DFT results

Within PET-OMAD-S (machine-learned potential), chalcopyrite ZnGeAs2 (ε_biax = +3.6% in the (001) plane) is found to have a minimum optical phonon frequency ω_min at the Γ point (imaginary modes negative) of 71.54 cm^-1. Within r2SCAN+D3(BJ), OsO4 in #121 (P = 2 GPa) is found to have a minimum optical phonon frequency ω_min at the Γ point (imaginary modes negative) of 139.1 cm^-1. KInO2 in #194 ((11-20)-plane biaxial strain: +2%, cell clamped out of plane) was studied in MACE-MPA-0 (machine-learned potential), where its minimum optical phonon frequency ω_min at the Γ point (imaginary modes negative) equals 41.48 cm^-1. Within PBEsol, bromellite (BeO) is found to have a minimum optical phonon frequency ω_min at the Γ point (imaginary modes negative) of 323.7 cm^-1, a mean κ_lat (T = 300 K) of 369.9 W m⁻¹ K⁻¹, a lattice thermal conductivity κ⊥ (normal to c) at 300 K of 371.5 W m⁻¹ K⁻¹, a κph ∥ c at 300 K of 366.6 W m⁻¹ K⁻¹ and an orientation-averaged phonon thermal conductivity at 300 K for isotopically pure material of 377.8 W m⁻¹ K⁻¹. As measured, it has a thermal conductivity of 240 W/(m K) (298 K), a thermal conductivity of 370 W/(m K) (bromellite, in the basal plane) and a thermal conductivity of 2.5 W/(cm K), or 250 W/(m K) (approximate).